Within GGA-PBEsol, AlNbO4 in C2/c, #15 is found to have a Voigt–Reuss–Hill shear modulus of 98.63 GPa, a modulus of elasticity (Hill average) of 259.3 GPa, a Hill-averaged Poisson ratio of 0.314, a speed of sound (longitudinal, polycrystalline) of 8.197 km s⁻¹ and an aggregate shear-wave velocity V_S of 4.266 km s⁻¹.